crystal	system	functional	remark	result
pristine Rh(111)	C atom (in C4CrO4; bonded to O and Cr) of reacted Cr(CO)6 (split into C4CrO4 (on Rh) and 2 × CO (on Rh)), θ = 1.01 nm⁻²	RPBE ΔSCF on r2SCAN+rVV10 geometries	its lab check passed, but had no case like this; other products may be lower	C 1s BE (vs. E_F, one-point calibration to experiment) 285.15 eV
bare (10-10) β-Si3N4	C atom (in C2H5Zn; bonded to 2 H, C and Zn) of reacted ZnEt2 (split into C2H5Zn (on N) and C2H5 (on Si)), θ = 0.76 nm⁻²	HSE06 ΔSCF on r2SCAN+rVV10 geometries	its lab check passed, but had no case like this; other products may be lower	BE(C 1s) relative to E_vac of the surface prior to adsorption (single-line experimental calibration) 288.99 eV
1 ML H(fcc)/Ru(0001)	C atom (in C12H31MoN4, which has no bond to the surface; bonded to N and 3 C; one of 2 alike) of reacted Mo(NtBu)2(NMe2)2 (turned into C12H31MoN4 (with H from the slab, with no bond to the surface)), θ = 0.63 nm⁻²	RPBE ΔSCF on r2SCAN+rVV10 geometries	its lab check passed, but had no case like this; other products may be lower; the hole is probably overscreened in this small cell; a charge-transfer final state, so the main line may lie higher	C 1s BE (vs. E_F, one-point calibration to experiment) 286.74 eV
dimerized Si(100) (2×1) with a monolayer of H, one on each dimer atom	C atom (in C4H12N2Sb; bonded to 3 H and N; one of 4 alike) of the adsorbed product of the step Si-H* + Sb(NMe2)3 → Si-Sb(NMe2)2* + HNMe2, θ = 0.85 nm⁻²	PBEsol ΔSCF on r2SCAN+rVV10 geometries	its lab check passed, but had no case like this; the product may have lower forms; less sure, as electrons probably drifted into a level that the hole pulls down	BE(C 1s) relative to E_vac of the surface prior to adsorption (single-line experimental calibration) 289.99 eV
pristine W(110)	C atom (bonded to H and 2 C, and to W of the surface) of intact adsorbed ZrCp(NMe2)3, θ = 0.88 nm⁻²	RPBE ΔSCF on r2SCAN+rVV10 geometries	its lab check passed, but had no case like this; partly dissociated, with a bond stretched by over 18%	C 1s BE (vs. E_F, one-point calibration to experiment) 283.95 eV
hydroxylated m-HfO2(-111) slab with 2.3 singly coordinated and 2.3 bridge-bonded OH groups per nm² of surface	C atom (in C2CoNO3; bonded to O and Co; one of 2 alike) of the adsorbed product of the step Co(CO)3(NO) → Co(CO)2(NO)* + CO, θ = 0.76 nm⁻²	r2SCAN ΔSCF on r2SCAN+rVV10 geometries	its lab check passed, but had no case like this; the product may have lower forms; less sure, as electrons probably drifted into a level that the hole pulls down	BE(C 1s) relative to E_vac of the surface prior to adsorption (single-line experimental calibration) 292.04 eV
pristine Mo(110)	C atom (in C10H9Ni; bonded to H and 2 C, and to 2 Mo of the surface) of reacted NiCp2 (split into C10H9Ni (on Mo) and H (on Mo)), θ = 0.89 nm⁻²	RPBE ΔSCF on r2SCAN+rVV10 geometries	its lab check passed, but had no case like this; other products may be lower	C 1s BE (vs. E_F, one-point calibration to experiment) 284.01 eV
amorphous Si2N2O slab with 1.7 NH2/nm², 3.4 OH/nm² and 3.4 NH/nm² on its surface	C atom (bonded to 3 H and O; one of 4 alike) of intact adsorbed Hf(OMe)4, θ = 0.85 nm⁻²	r2SCAN ΔSCF on r2SCAN+rVV10 geometries	its lab check passed, but had no case like this; one small patch, and a learned potential made the glass; the surface is metastable, as it has a lower form	BE(C 1s) relative to E_vac of the surface prior to adsorption (single-line experimental calibration) 291.20 eV
hydroxylated wurtzite ZnO(0001), with 5.6 bridging OH per nm²	C atom (bonded to 3 H and C; one of 2 alike) of intact adsorbed iPrOH, coverage 0.92 per nm²	HSE06 ΔSCF on r2SCAN+rVV10 geometries	the slab has an unscreened polarization field; the slab's own field lowers the top's lines by roughly 0.2 eV against the substrate's; at best metastable, as a reacted form is lower; a bond of the surface opens	BE(C 1s) relative to E_vac of the surface prior to adsorption (single-line experimental calibration) 288.87 eV
bare cubic TaN(100), distorted	C atom (bonded to 3 H and C; one of 4 alike) of intact adsorbed SiH2(NEt2)2, coverage 0.65 per nm²	r2SCAN ΔSCF on r2SCAN+rVV10 geometries	its lab check passed, but had no case like this; the thin slab distorts; the surface is metastable, as it has a lower form; the slab is probably too thin, so it may be 0.4 eV off; the hole is probably overscreened in this small cell	C 1s BE (vs. E_F, one-point calibration to experiment) 286.45 eV
hydroxyl-covered β-Ga2O3(010) slab with 5.8 terminal and 5.8 bridging OH per nm² of surface	C atom (in C9H21O3Ti; bonded to H, O and 2 C; C-O 1.44 Å, C-C 1.51 to 1.52 Å; one of 2 alike) of the adsorbed product of the step O-H* + Ti(OiPr)4 → O-Ti(OiPr)3* + iPrOH, θ = 0.73 nm⁻²	PBEsol ΔSCF on r2SCAN+rVV10 geometries	its lab check passed, but had no case like this; the product may have lower forms	BE(C 1s) relative to E_vac of the surface prior to adsorption (single-line experimental calibration) 291.17 eV
chlorinated α-Al2O3 (0001), terminal Cl at 5.1 nm⁻², bridging OH at 5.1 nm⁻²	C atom (in C4H10AlO; bonded to 3 H and Al) of the adsorbed product of the step O-H* + AlMe2(OiPr) → O-AlMe(OiPr)* + CH4, θ = 0.73 nm⁻²	PBEsol ΔSCF on r2SCAN+rVV10 geometries	its lab check passed, but had no case like this; the product may have lower forms	BE(C 1s) relative to E_vac of the surface prior to adsorption (single-line experimental calibration) 289.60 eV